DFT results

Pb2HfSe4 (I4/mmm) by DFT (r2SCAN) → E_f -0.8 eV/atom